DFT results

| Crystal | Symmetry | Case | Theory | Remark | Result |
|---|---|---|---|---|---|
| otherwise H-terminated 4H-SiC(0001) with bilayer steps | - | reaction H(g) + SiH3* → SiH2* + H2(g) (abstraction by a radical) at a surface C atom at a step's edge, a neighbouring C bears H, 2.62 nm² cell | r²SCAN+rVV10 | this method missed its lab check on barriers; no saddle was found | ΔE‡ (from the start of the path) 0.00 eV |
| one W atom on free-standing monolayer 1H-WS2 with one S vacancy in the upper face | - | where it lands from above | r²SCAN+rVV10 | - | W Bader charge 0.47 e; Hirshfeld magnetic moment of W 1.65 Bohr magnetons; M_tot 2 Bohr magnetons; nearest-neighbour W-W distance 2.52 Å; nearest-neighbor W–S distance 2.84 Å |
| Al0.67Sc0.33N in the sodium chloride structure with Zn occupying 12.5% of the cation positions and 4.17% of the N positions left vacant to balance the charge | - | stress-free, one quasi-random Al26Sc16Zn6N46 cell | HSE06 on r²SCAN+rVV10 geometries | not checked against measurements | highest occupied level relative to that of the wurtzite phase, aligned at the anions 0.69 eV; lowest unoccupied level relative to that of the wurtzite phase, aligned at the anions 0.61 eV |
| 2×1-reconstructed Si(001) with rebonded SB steps, otherwise H-terminated | - | reaction Si2H6(g) → Si2H5* + H* (dissociative adsorption; Si2H5 goes to the Ge atom and H to the Si atom) at two neighbouring rebonded atoms at a step's foot (bare Si and bare Ge), 4.73 nm² cell | transition-state theory on r²SCAN+rVV10 | this method missed its lab check on barriers | log10 k (s⁻¹) for barrier crossing from the adsorbed state, 800 °C 11.9; log10 k (s⁻¹) for barrier crossing from the adsorbed state, 1000 °C 12.0 |
| the third intermediate in the aqueous cleavage of the Si-Si bond of SiH2F-SiH3 (a cluster model of silicon) by F⁻ | - | 3 further explicit waters, etchant at 1 mol/L, associative path; at this point: with the bond broken and a new group on the center | ωB97M-V/SMD//B3LYP-D4 | - | IAO net charge q(Si) of the central atom 1.46 e; IAO partial charge of the leaving silicon atom -0.28 e; Si–O Wiberg index for the newly created bond 0.39 |
| Ru(CO)2 adsorbed on Ru(10-11) | - | - | rev-vdW-DF2 | - | shortest Ru(adsorbate)–Ru(surface) bond length 2.53 Å; closest C(ads)–Ru(surf) contact 1.95 Å; closest O(ads)–Ru(surf) contact 2.22 Å; longest ruthenium-carbon bond length in the adsorbate 2.40 Å; intramolecular Ru–O bond length of the adsorbed species 2.13 Å; intramolecular C–O bond length of the adsorbed species 1.25 Å |
| amorphous InGaZnO4 of low density (4.75 g/cm³) | - | Ga atom (bonded to 4 O; 3.79 Å from the defect) at interstitial H (charge +1; as a hydroxyl; nearest metals Ga at 2.4 Å, Ga at 2.6 Å, Zn at 2.7 Å, Zn at 2.9 Å and In at 3.2 Å) | r²SCAN | not checked against measurements; a learned potential made the glass; without the cell's charged background, about 0.2 eV higher per unit of positive charge; with the core hole its sign may differ | Ga 1s binding energy shift without final-state effects, relative to the Ga average in the defect-free film -0.16 eV; Ga 1s binding energy shift without final-state effects, relative to the same atom in the absence of the defect 0.05 eV |
| alpha-quartz silica | - | substitutional palladium impurity at the silicon site, net spin 1 μB at charge -1 and 0 μB at charge -2, in a metastable form at charge -1 | DD-r²SCAN | other motions may carry the capture; a lower state was found; such barriers missed their lab check, and real ones can be far lower | Marcus barrier height for electron trapping at the defect with charge -1 1.46 eV |
| gas-phase dissociative ionization e⁻ + SiCl(OEt) → SiCl + OEt⁺ (rearranged) + 2 e⁻ | - | - | CCSD(T)//ωB97X-D3(BJ) | not checked against measurements | thermochemical threshold at 0 K 11.16 eV |
| the gas-phase silylation BCl3 + Si2Cl6 → BCl2SiCl3 + SiCl4 | - | - | CCSD(T)//ωB97X-D3(BJ) | not checked against measurements | ΔH_rxn at 298 K -4.8 kJ mol⁻¹ |
| Si(100)(2×1) with 0.5 ML OH and 0.5 ML H paired on each dimer, with OH confined to one side of the row | - | surface Si atom (bonded to O and 2 Si, and to F of the adsorbate; 1.3 Å below the adsorbate-free surface's top heavy atom) beside reacted NF3 (split into N (on Si) and 3 × F (on Si)), coverage 0.85 per nm² | r²SCAN ΔSCF on r²SCAN+rVV10 geometries | other products may be lower | Si 2p3/2 XPS peak position on a binding-energy scale zeroed at the adsorbate-free surface's vacuum level and calibrated with one measured line 106.12 eV; XPS chemical shift of Si 2p3/2 from the substrate component 2.55 eV; initial-state Si 2p3/2 chemical shift referenced to the substrate signal 1.82 eV; final-state (screening) contribution to the Si 2p3/2 binding energy shift from the substrate line 0.73 eV |
| bixbyite In2O3(111) with 3.4 bridging OH nm⁻², after Br substitution of 2.3 OH nm⁻² | - | 1.78 nm² cell | r²SCAN+rVV10 | from a provisional projection | mean ICOHP in the starting surface of the indium–oxygen back bonds that remain intact, surface In subsequently bonded to 1 added Br -3.46 eV; bond-averaged ICOHP for intact back bonds from surface In with 1 added Br to neighboring O, after modification -3.54 eV |
| amorphous In-Ga-Zn oxide (In:Ga:Zn = 2:2:1) | - | O atom (bonded to 3 In and 1 Ga; 3.73 Å from the defect) at interstitial H (charge -1; as H on metal; nearest metals In at 1.9 Å, In at 2.0 Å, Ga at 2.8 Å, Ga at 3.0 Å and In at 3.3 Å) | r²SCAN | not checked against measurements; a learned potential made the glass; usually not the lowest form at this charge; without the cell's charged background, about 0.2 eV higher per unit of positive charge; with the core hole its sign may differ | O 1s binding energy shift without final-state effects, relative to the O average in the defect-free film -0.28 eV; O 1s binding energy shift without final-state effects, relative to the same atom in the absence of the defect -0.29 eV |
| molybdenum | Im-3m | P at a vacancy trap site, vacancies in equilibrium, under 1 bar of P2, if no compound forms | r²SCAN+rVV10 on rescaled r²SCAN geometries | not checked against measurements; beyond the dilute limit, so only a formal value | log10 of the phosphorus solubility (atoms per host atom) at 100 °C 10.8; log10 of the phosphorus solubility (atoms per host atom) at 400 °C 4.3; log10 of the phosphorus solubility (atoms per host atom) at 800 °C 1.3 |
| MgNiGe | Pnma | r2SCAN structure, axes b < a < c | HSE06 | - | mean Fermi velocity v_F 7.71 ×10⁵ m/s |
| vacuum-separated ZrO2 (001) slab containing 6 cation planes and constructed from the non-centrosymmetric orthorhombic structure (space group Pca2_1) | - | polar axis c, with 4 H2O taken up on each face per 27 Å² cell, faces named by its polarization as cut | HSE06 on r²SCAN+rVV10 geometries | not checked against measurements | E(parent bulk) − E(monoclinic P21/c bulk) 62.7 meV per cation |
| B3 aluminum arsenide | - | vacant arsenic site, charge +3, atom: As with 4 Al at 2.39 to 2.51 Å, 4.1 Å from the defect | r²SCAN ΔSCF | such values missed their lab check | change in arsenic 3d binding energy from its perfect-crystal value 1.02 eV; initial-state contribution to the As 3d core-level shift relative to the perfect crystal 1.04 eV; final-state contribution to the As 3d core-level shift relative to the perfect crystal -0.02 eV |
| near-interface Ga dangling bond with three N back-bonds at Al2O3/Al0.25Ga0.75N(0001) | - | 0.9 Å into the Al0.25Ga0.75N from interface 1, the Ga face, (0001), of Al0.25Ga0.75N against Al2O3, total charge 0, reaction: Ga• + H2O → Ga-OH + H | LC-ωPBE + transition-state theory with a kT/h prefactor | one path at one site in one model; the released atom ends up bonded, not free; not checked against measurements | log10(k_rev/s⁻¹) with zero-point energy correction at 125 °C 5.7; log10(k_rev/s⁻¹) with zero-point energy correction at 400 °C 8.9 |
| bare Cu(111) | - | intact adsorbed RuO4, coverage 1.14 per nm² | r²SCAN on r²SCAN+rVV10 geometries | - | work function after adsorption 5.48 eV |
| gaseous Pd(OH) | - | name: hydroxopalladium | binary-encounter-Bethe (BEB) theory on Hartree-Fock orbitals with an ωB97M-V threshold | not checked against measurements; Hartree-Fock's electronic state may differ from DFT's | total electron impact ionisation cross-section at 70 eV 7.74 Å²; total electron impact ionisation cross-section at 100 eV 7.80 Å²; total electron impact ionisation cross-section at 200 eV 6.63 Å²; total electron impact ionisation cross-section at 500 eV 4.15 Å²; total electron impact ionisation cross-section at 1000 eV 2.58 Å² |
| LaPd2Si2 | I4/mmm | r2SCAN structure | r²SCAN + Boltzmann transport with a constant relaxation time | this method missed its lab check on Hall coefficients for a constant mean free path | low-field ordinary Hall constant at 295 K for a field applied along the a direction (positive if hole-like) 1.46 ×10⁻¹⁰ m³/C; weak-field ordinary Hall constant at 295 K for a c-axis field (positive if hole-like) -2.28 ×10⁻¹⁰ m³/C; direction-averaged initial slope dρ_H/dB of the ordinary Hall resistivity at 295 K (negative if electron-like) 0.213 ×10⁻¹⁰ m³/C |
| alpha-gallium(III) oxide | - | substitutional titanium impurity at the gallium site, charge +1 | r²SCAN | - | on-site force constant of Ti along the softest direction 21.6 eV/Å²; on-site force constant of Ti along the intermediate principal axis 25.3 eV/Å²; on-site spring constant k_max of titanium in the direction of greatest stiffness 25.3 eV/Å² |
| amorphous In-Ga mixed oxide with a molar In-to-Ga ratio of 1:5 | - | In atom (bonded to 6 O; 3.87 Å from the defect) at interstitial H (charge -1; as H on metal; nearest metals Ga at 1.6 Å, In at 2.5 Å, Ga at 3.0 Å, Ga at 3.2 Å and Ga at 3.5 Å) | HSE06 on r²SCAN geometries | such values missed their lab check, which had only other elements; a learned potential made the glass; usually not the lowest form at this charge | ¹¹⁵In nuclear quadrupole coupling constant (C_Q) 164 MHz |
| substitutional aluminum on the hafnium site in a monoclinic HfO2(010) capacitor with two Mo(110) electrodes and 5.6 extra oxygen atoms per square nanometer | - | 3.3 Å from the electrode's outer plane at interface 1, in the monoclinic HfO2, at a site bonded to 7 O, 9.4×10¹³ per cm² | r²SCAN | one site in one model; includes another atom's leaving its site; not checked against measurements | ΔE_f at the electrode E_F, fcc Al and hcp Hf as chemical-potential references 2.03 eV |